{"formula": "CdHg3Te4", "sg": "Pmn21", "xc": "HSE06", "calculated widest gap near the Fermi level [eV]": 0.470, "calculated gap between filled and empty levels [eV]": 0.470}
{"formula": "Ba4Zn2PNAs2", "sg": "Pm", "xc": "HSE06", "remark": "doubtful: it includes the strain energy of another functional's geometry", "energy of mixing from Ba2ZnNAs and Ba2ZnPAs in the P21/m structure [meV/atom]": 16.96}
{"formula": "CuGa2AsTe2", "sg": "I-4m2", "xc": "PET-MAD-S 1.6 (machine-learned potential)", "shear modulus (Hill average) [GPa]": 28.58, "Young's modulus (Hill average) [GPa]": 72.98, "elastic constant C11 [GPa]": 98.49, "elastic constant C12 [GPa]": 22.10, "elastic constant C13 [GPa]": 42.09, "elastic constant C33 [GPa]": 80.41}
{"formula": "tetragonal Zn3P2", "case": "Se atom occupying a Zn lattice site (Se_Zn) (site 3 of 3), 1 in 24", "xc": "r2SCAN", "substitution energy [eV]": 1.54}
{"formula": "Bi2Se3O10", "sg": "C2/c", "case": "Al atom occupying a Se lattice site (Al_Se) (3-fold site), 1 in 6", "xc": "HSE06", "calculated widest gap near the Fermi level [eV]": 3.553, "calculated gap between filled and empty levels [eV]": 1.352, "net spin moment of the cell [μB]": 1, "largest spin moment on one atom [μB]": 0.288}
{"formula": "FeOCl-type ZrNCl", "case": "two-dimensional (2D) nanosheet, 1 layer", "xc": "rVV10", "ionization potential [eV]": 6.62}
{"formula": "Y5Si3", "sg": "I4/mcm", "case": "neutral Y-site vacancy (V_Y) (8-fold site), 32-atom cell", "xc": "HSE06", "density of states within about 0.4 eV of the Fermi level [states/eV per atom]": 0.679}
{"formula": "ZrMo2O8", "sg": "C2/c", "xc": "SCAN", "onset of strong absorption (10 per μm) [eV]": 3.667, "reflectance at 589 nm [%]": 17.49, "refractive index at 589 nm": 2.438, "extinction coefficient at 589 nm": 0.000, "refractive index at 193 nm": 2.033, "extinction coefficient at 193 nm": 1.237}